DFT results

TlFeTe2 [No. 12]; HSE06; computed minimum direct band gap 1.19 eV; computed band gap in the presence of spin-orbit coupling 0.82 eV [observed: TlFeTe2 (phase not stated): band gap = 0.42 eV (electrical conductivity vs temperature)]
Cr2ZnGe [No. 63]; r²SCAN; magnetic moment 0.00 μB/atom
Cs2MnInF6 [No. 131]; r²SCAN; computed bandgap energy 1.58 eV
CrNbN [No. 129]; r²SCAN; highest magnetic moment on any atom 1.33 Bohr magnetons; saturation magnetization 0.00 T; absolute value of the spin polarization at EF 0.00 %; min(E_non-FM) − EFM -49.9 meV per magnetic atom
SrCa2BiN3 [No. 12]; HSE06; heat of formation -0.65 eV/atom
NbW3O8 [No. 69]; r²SCAN+U; volume per atom 11.8 Å³ per atom
Hg3IrO6 [No. 15]; r²SCAN; shear modulus G 22 GPa; Young modulus 58 GPa
TaAs (tantalum monoarsenide) [No. 194]; r²SCAN; volume per atom 17.6 Å³ per atom
Cu3Mg2GaO8 [No. 212]; r²SCAN; shear modulus G 71 GPa; Young modulus 188 GPa
Ba2CuCoN2 [No. 63]; r²SCAN; volume per atom 21.1 Å³ per atom
MnV5N3 [No. 8], (20-1)-oriented surface; r²SCAN; surface energy σ 2.15 J/m²
La5YGe4 [No. 9]; r²SCAN; density ρ 5.94 g/cm³; energy relative to the most stable decomposition products 52 meV atom⁻¹; E_coh 4.80 eV/atom; N(EF) 0.46 per eV per atom